Computed values

clean monoclinic WO<sub>3</sub>(001), ordered monolayer of the sulfonic acid C6H6O3S (R-SO3H → RSO3* + H*, R = phenyl, H* on a surface anion), 1.84 molecules per nm², 1 per cell by r2SCAN+rVV10 on rev-vdW-DF2 geometries (remark: this kind of calculation missed its lab check; such changes were mostly too negative; protons moved, so the layer isn't quite the equation's product) → vacuum level shift ΔE<sub>vac</sub> on coating, excluding band bending -1.45 eV
AlB2-type YB<sub>2</sub> (P6/mmm), r2SCAN structure by r²SCAN → a-axis ρ₀λ figure of merit in the constant-mean-free-path approximation 11.1 ×10⁻¹⁶ Ω m², resistivity–mean free path product for transport along c, constant-λ approximation 15.1 ×10⁻¹⁶ Ω m², ρ<sub>0λ</sub> from the directionally averaged conductivity in the constant-mean-free-path approximation 12.2 ×10⁻¹⁶ Ω m²
pristine (100) surface of TiN, reaction Mo(PhEt)2 → C16H19Mo* + H* (by C-H scission, on the surface's metal atoms; Mo(PhEt)2 = bis(ethylbenzene)molybdenum) at a full inhibitor layer of bis(dimethylamino)dimethylsilane (bound by SiMe2(NMe2)2 → SiC4H12N* + C2H6N*; 1.1 per nm²), 1.78 nm² cell, gas at 10 Pa by transition-state theory on rev-vdW-DF2//r2SCAN+rVV10 (remark: not checked against measurements; a structure isn't fully relaxed; assumes that the H is carried off; with estimated vibrations) → common logarithm of the net per-site reaction rate in s⁻¹ at 150 °C, competition from other reactions ignored -16.1, common logarithm of the net per-site reaction rate in s⁻¹ at 250 °C, competition from other reactions ignored -13.4, common logarithm of the net per-site reaction rate in s⁻¹ at 350 °C, competition from other reactions ignored -11.5
second transition state in the aqueous cleavage of the Hf-O bond of Hf(OH)3-OTi(OH)3 (a cluster model of doped or mixed HfO2) by HCl, 3 further explicit waters, etchant at 1 mol/L, its parts already together, a path on which the metal first binds the new group; at this point: H transfer by ωB97M-V/SMD//B3LYP-D4 → Wiberg index of the scissile Hf–O bond to the leaving group 0.45, IAO net charge q(Hf) of the central atom 1.62 e, q<sub>IAO</sub>(leaving O) -0.78 e
amorphous InGaZnO_x (In/Ga/Zn molar ratio 2/1/1), O atom (bonded to 3 In and 1 Ga; 3.54 Å from the defect) at interstitial H (charge -1; as a hydroxyl; nearest metals In at 2.5 Å, In at 2.7 Å, Zn at 2.8 Å, Zn at 2.8 Å and In at 2.9 Å) by HSE06 on r2SCAN geometries (remark: such values missed their lab check; a learned potential made the glass; the structure isn't a minimum in HSE06; metals trap two of the electrons, and in HSE06 such forms are almost never as stable as charge +1; includes a lasting rearrangement of the glass) → electric quadrupole coupling constant C_Q of the O-17 nucleus 3.09 MHz
amorphous In-Ga oxide (In:Ga = 1:5), Ga atom (bonded to 4 O; 3.85 Å from the defect) at an O vacancy (charge 0; the missing O was bonded to 3 Ga; nearest metals Ga at 1.5 Å, Ga at 1.6 Å, Ga at 2.3 Å, In at 3.1 Å and Ga at 3.4 Å) by r²SCAN (remark: such values missed their lab check; a learned potential made the glass) → ⁷¹Ga NMR quadrupolar coupling parameter C_Q 19.4 MHz, quadrupolar asymmetry 0.06
amorphous TiO<sub>2</sub> with 4.1 OH per 100 Å² of surface, reaction C3H9Si* + H2O → C3H10OSi + H* at a full inhibitor layer of (dimethylamino)trimethylsilane (bound by SiMe3(NMe2) + H* → SiC3H9* + C2H7N; 3.4 per nm²), 1.46 nm² cell, gas at 10 Pa by transition-state theory on HSE06-D3(BJ)//r2SCAN+rVV10 (remark: r2SCAN+rVV10 missed its lab check on layers' densities and losses; one patch of a glass that a learned potential made; with estimated vibrations) → common logarithm of the net per-site reaction rate in s⁻¹ at 150 °C, competition from other reactions ignored -10.2, common logarithm of the net per-site reaction rate in s⁻¹ at 250 °C, competition from other reactions ignored -8.1, common logarithm of the net per-site reaction rate in s⁻¹ at 350 °C, competition from other reactions ignored -6.7, common logarithm of the net per-site reaction rate in s⁻¹ at 450 °C, competition from other reactions ignored -5.6
shorted MIM structure with TiN(001) plates and a (001)-oriented P4mm PbTiO<sub>3</sub> insulator, 16 cation planes thick, ending in TiO2 below and PbO above, rock-salt TiN strained to fit the film, abrupt single-domain model, polarized away from the top interface, at the interface that the polarization points toward by r2SCAN+rVV10 (remark: not checked against measurements; the electrode is strained by up to 8.1%) → N<sub>contacts</sub>/A for O(film)–Ti(electrode) 13.3 per nm², minimum O(film)–Ti(electrode) interatomic distance d<sub>min</sub> 2.04 Å, avg. contact length, film O to electrode Ti 2.05 Å, N<sub>contacts</sub>/A for Ti(film)–N(electrode) 6.6 per nm², minimum Ti(film)–N(electrode) interatomic distance d<sub>min</sub> 2.11 Å, avg. contact length, film Ti to electrode N 2.11 Å
the reaction AlH(CH3)2Cl* + RhCl2* → Al(CH3)2Cl* + RhHCl2* on Al/Rh-terminated RhAl(110) by harmonic transition-state theory on r2SCAN+rVV10//rev-vdW-DF2 (remark: the same calculation in rev-vdW-DF2 missed its lab check on barriers; a bond is so stretched that an adsorbate may be little more than its pieces; close to its periodic image, so may depend on the cell's size; only an estimate, as no saddle converged; further bonds break past the saddle) → 200 °C forward rate constant per site at unit coverages, log10(k/s⁻¹) 4.7, 300 °C forward rate constant per site at unit coverages, log10(k/s⁻¹) 6.2, 400 °C forward rate constant per site at unit coverages, log10(k/s⁻¹) 7.2
clean copper (111) surface, reaction C4H10O3P* → C4H10O2P* + O* at a full inhibitor layer of butylphosphonic acid (bound by BuPO3H2 → PC4H10O3* + ½ H2; 5.4 per nm²), 1.48 nm² cell by r2SCAN+rVV10 (remark: this method missed its lab check on layers' densities and losses; other bonds change too; the products may lie far above their lowest places) → energy of reaction to the adsorbed products 2.04 eV
SiBrCl(ads) → SiCl(ads) + Br(ads) on TiSi(210) (Si termination, b < c < a setting) by RPBE//rev-vdW-DF2 → intrinsic activation energy of the surface step, from the adsorbed reactant 0.15 eV
Mo(NtBu)2(NMe2)2 adsorbed on W(110), with half a layer of O in threefold hollows (2×1), coverage 0.59 per nm², intact by r2SCAN+rVV10 → net Bader charge of the adsorbate 0.26 e, adsorption-induced work function change -1.43 eV
gas-phase reaction GaEt3 + HF → GaEt2F + C2H6 by PBE0-D3(BJ) (remark: not checked against measurements; the barrier from the reactants' complex may be much higher) → single-step enthalpy barrier at 298 K from separated reactants 4.4 kJ mol⁻¹, ΔS<sub>act</sub> at 298 K, 1 bar (one step, reactants at infinite separation) -142 J/(mol K)
amorphous In-Zn mixed oxide with a molar In-to-Zn ratio of 1:1, O atom (bonded to 2 In and 2 Zn; 3.75 Å from the defect) at an O vacancy holding two H (charge +2; as one H on metal and a hydroxyl; the missing O was bonded to 4 In; nearest metals In at 1.9 Å, In at 2.2 Å, In at 2.3 Å, In at 2.3 Å and Zn at 3.5 Å) by HSE06 on r2SCAN geometries (remark: such values missed their lab check; a learned potential made the glass) → electric quadrupole coupling constant C_Q of the O-17 nucleus 3.68 MHz
dimer-reconstructed Si(100)-(2×1) surface with each dimer atom capped by one Cl, etch step (*Ge)(*Si)SiCl2 → the surface without it + SiCl2(g) (SiCl2 leaving; once the site has reacted with 1 Cl2; Ge in place of one of the site's Si neighbours), 1.18 nm² cell by r2SCAN+rVV10 (remark: includes the strain of a crowded layer) → ΔZPE for the step to the separated products -0.09 eV
gaseous Ni(C2H5)Cp by r2SCAN-D4//ωB97X-D3(BJ) → relative energy of the triplet state (singlet taken as zero) 31.5 kJ mol⁻¹
alpha-quartz SiO<sub>2</sub> (P3<sub>2</sub>21), mercury on the silicon site (Hg<sub>Si</sub>), net spin 0 μB at charge 0 and 1 μB at charge -1, in a metastable form at charge -1 by DD-r2SCAN → (-/0) acceptor level above the valence band 4.69 eV, (-/0) acceptor level below the conduction band 5.89 eV
gas-phase reaction Al(iPr-amd)3 → Al(iPr-amd)2 + iPr-amd, iPr-amd: N,N'-diisopropylacetamidinato by ωB97M-V//PBE0-D3(BJ) (remark: not checked against measurements) → bond strength as the dissociation enthalpy at T = 298 K 503.4 kJ mol⁻¹, reaction Gibbs free energy at 298 K and 1 bar 424 kJ mol⁻¹, reaction Gibbs free energy at 500 K and 1 bar 371 kJ mol⁻¹, reaction Gibbs free energy at 700 K and 1 bar 319 kJ mol⁻¹
gas-phase reaction SiF4(SMe2) → SiF4 + Me2S by r2SCAN-D4//PBE0-D3(BJ) (remark: not checked against measurements; a ligand is only loosely held) → bond strength as the dissociation enthalpy at T = 298 K 16.0 kJ mol⁻¹
gas-phase NH<sub>3</sub> elimination from InCl<sub>3</sub>(NH<sub>3</sub>)⁻ yielding InCl<sub>3</sub>⁻ by ωB97M-V//ωB97X-D3(BJ) (remark: not checked against measurements) → dissociation energy (T = 0 K) 0.30 eV
Co1 Si2 (Fm-3m), 0.2 at.% excess Co by RPBE + transition-state theory with r2SCAN vibrations (remark: the same calculation in r2SCAN missed its lab check on diffusion in compounds; a lower path may exist) → Arrhenius activation energy of the Si net-transport diffusion coefficient (not the tracer one) at 300 °C 3.38 eV
gas-phase reaction Al(CH3CH(CH3)O)(CH3)2 + Si(OH)(OSiH3)3 → Al(OSi(OSiH3)3)(CH3CH(CH3)O)(CH3) + CH4, second reactant: a molecular model of a lone silanol; surface modeled: silica by ωB97X-D3(BJ) → entropy of activation at 298 K with respect to the free reactants (singlet channel, 1 bar standard state) -260.8 J/(mol K), ZPVE term in the enthalpy barrier for the singlet channel with respect to infinitely separated reactants 2.1 kJ mol⁻¹
a shorted capacitor of wurtzite Al0.67Sc0.33N (0001) between W-ended WN(0001) electrodes, 8 cation planes thick, ordered alloy with zigzag chains of the rarer cation, NiAs-type WN strained to fit the film, abrupt single-domain model by r2SCAN+rVV10 (remark: not checked against measurements) → lower principal epitaxial strain of the electrode on the film (tensile positive) -0.3 %, major principal strain imposed on the electrode to fit the film (positive in tension) 0.2 %
adsorbate-free Rh(111), Cl atom (bonded to Mo) of intact adsorbed MoO2Cl2, coverage 1.01 per nm² by RPBE ΔSCF on r2SCAN+rVV10 geometries (remark: not checked against measurements; at best metastable, as a reacted form is lower; a charge-transfer final state, so the main line may lie higher) → ΔE<sub>B</sub>(Cl 2p3/2) relative to Mo-bonded Cl in MoO<sub>2</sub>Cl<sub>2</sub> gas with the surface's pre-adsorption work function added -3.76 eV